An O atom (bonded to 1 In, 1 Ga and 1 Zn; 3.37 Å from the defect) at an O vacancy holding two H (charge 0; as two H on metals; the missing O was bonded to 2 In and 1 Ga; nearest metals In at 2.0 Å, Ga at 2.0 Å, In at 2.9 Å, Ga at 3.6 Å and Ga at 3.9 Å) in amorphous InGaZnO<sub>4</sub> (a-InGaZnO<sub>4</sub>) was studied in HSE06 on r2SCAN geometries (remark: such values missed their lab check; a learned potential made the glass; includes a lasting rearrangement of the glass), where its C_Q (e²qQ/h) of ¹⁷O equals 6.19 MHz.